First-principles data

Formula; Symmetry; Case; Theory; Remark; Result
amorphous InGaZnO4 of low density (5.53 g/cm³); -; "O atom (bonded to 2 Ga and 1 Zn; 2.49 Å from the defect) at interstitial H (charge -1; as a hydroxyl; nearest metals Ga at 2.4 Å, Zn at 2.5 Å, Zn at 2.5 Å, Zn at 2.9 Å and Ga at 3.1 Å)"; DFT (r2SCAN); "such values missed their lab check; a learned potential made the glass; it may ionize in a larger cell; metals trap two of the electrons, and in HSE06 such forms are almost never as stable as charge +1; includes a lasting rearrangement of the glass"; "¹⁷O quadrupolar coupling constant C_Q 5.42 MHz; electric field gradient asymmetry parameter 0.11"
amorphous Ir80P20; -; melt-quenched; DFT (PBEsol); a learned potential made the glass; "typical d_NN(P–P) 3.21 Å; typical P→Ir NN distance 2.27 Å; typical d_NN(Ir–Ir) 2.61 Å"
reaction Ru(acac)* + O* → Ru* + CH3C(O)2CHC(CH3)O* on Ru(10-11); -; acac: acetylacetonate; RPBE//rev-vdW-DF2; "close to its periodic image, so may depend on the cell's size; the saddle is only one stage's, and another may be higher; the barrier may be too low, as DFT didn't follow the whole path; DFT didn't follow the whole path; the saddle is mainly another motion than the bond's breaking"; E_a relative to separately adsorbed reactants 1.98 eV
adsorbed TaCl5 on β-Si3N4(0001) with surface densities of 6.0 nm⁻² OH and 6.0 nm⁻² NH; -; associative (non-dissociative) adsorption at 0.67 nm⁻²; r²SCAN+rVV10; "the surface is metastable, as it has a lower form; a bond of the surface opens"; "total Bader charge summed over the adsorbate atoms, net of nuclear charge -0.15 e; vacuum level shift upon adsorption 0.65 eV"
Ni_Ir defect 2.3 Å beneath the Al/Ir-terminated (110) surface of IrAl; -; -; RPBE on rescaled rev-vdW-DF2 geometries; the same calculation in rev-vdW-DF2 missed its lab check on pure metals; "ΔE_subst with ferromagnetic Ni(s) as source and Ir(s) as sink 0.48 eV; solute segregation energy (zero at the corresponding site 4.4 Å deep, negative where this site is more stable) -0.25 eV"
amorphous Si28B24N54C8H10 cell representing SiBCN with 8 at.% H; -; one CH4 molecule, at one cell's bottleneck, in a ring of 3 Si, 4 B, 1 C and 6 N atoms, centred 1.37 Å from the nearest atom of the undisturbed glass, closest contact H to H 1.90 Å; r²SCAN+rVV10; "not checked against measurements; the glass is a bond-switching model; for the intact gas, which may also react with the glass"; "permeation activation energy E_P (maximum along the most favorable pathway through the glass, measured from the free gas) 2.78 eV; overall diffusion barrier along the optimal minimum-energy path (MEP) through the glass, referenced to the lowest-energy site 3.24 eV; ZPVE contribution to the permeation energy barrier 0.17 eV"
amorphous 1:1:4 indium-gallium-zinc oxide; -; "O atom (bonded to 1 In, 1 Ga and 1 Zn; 2.72 Å from the defect) at interstitial H (charge -1; as H on metal; nearest metals Zn at 1.6 Å, Zn at 1.7 Å, Zn at 2.9 Å, Ga at 3.2 Å and In at 3.5 Å)"; LAK on r²SCAN geometries; "such values missed their lab check; a learned potential made the glass; usually not the lowest form at this charge; includes a lasting rearrangement of the glass; the sign means little, as η is near 1"; ¹⁷O quadrupolar coupling constant C_Q 4.56 MHz
diamond cubic Si; Fd-3m; Al on Si's site next to interstitial Cr, charge 0, spin 5/2, about C3v symmetry, nucleus: Cr with 9 Si at 2.50 to 2.77 Å and 1 Al at 2.51 Å, part of the defect and with the most spin; r²SCAN on HSE06 geometries; -; Voronoi spin population of the atom 3.735 electrons
CCHCHCCCHO* + O* → CCHCHCCCO* + OH* step on the (211) surface of Ir; -; -; harmonic transition-state theory on RPBE//rev-vdW-DF2; -; "log10 of the forward rate coefficient in s⁻¹ per surface site at 200 °C, for unit coverages of the reactants -4.2; log10 of the forward rate coefficient in s⁻¹ per surface site at 300 °C, for unit coverages of the reactants -1.2; log10 of the forward rate coefficient in s⁻¹ per surface site at 400 °C, for unit coverages of the reactants 1.0; log10 of the reverse rate constant in s⁻¹ at 300 °C, per site at unit coverages -2.2"
NiCl2 bulk; R-3m; etch reaction NiCl2(s) + 2 pyridine(g) → NiCl2(py)2(g) (py = pyridine); ωB97M-V//r²SCAN+rVV10; "only r2SCAN+rVV10 has a lab check's verdict; a structure isn't fully relaxed; another spin state is close in energy"; overall reaction energy per removed atom -0.04 eV
amorphous Al2O3 surface at a coverage of 7.2 F atoms per nm²; -; "surface O atom (bonded to 3 Al; 3.7 Å below the adsorbate-free surface's top heavy atom) beside reacted GaMe3 (split into C2H6Ga (on F) and CH3 (on Al)), surface coverage 0.90 nm⁻²"; r²SCAN on r²SCAN+rVV10 geometries; "one small patch, and a learned potential made the glass; the surface is metastable, as it has a lower form; other products may be lower"; "Q_Bader of O (ground state) -1.66 e; Bader charge of O with the core hole (hole charge included) -0.94 e"
In2O3 (amorphous); -; "O atom (bonded to 3 In; 2.28 Å from the defect) at an O vacancy holding two H (charge +2; as one H on metal and a hydroxyl; the missing O was bonded to 4 In; nearest metals In at 1.9 Å, In at 2.2 Å, In at 2.3 Å, In at 2.5 Å and In at 3.7 Å)"; LAK on r²SCAN geometries; "such values missed their lab check; a learned potential made the glass"; ¹⁷O quadrupolar coupling constant C_Q 2.96 MHz